Within r2SCAN meta-GGA, monoclinic In2AlGaO6 (Cm, monoclinic) (remark: doubtful: it includes the strain energy of another functional's geometry) is found to have an energy of mixing from InGaO3 and InAlO3 in the Cm structure of -1.874 meV/atom.